In experiments on Ti4La4SrO15 (phase not stated), the static permittivity is 43.8 (ceramic, at 4.15 GHz). We ran DFT (r2SCAN) on Ti4La4SrO15 [P321] and found that its static dielectric constant is 83.2.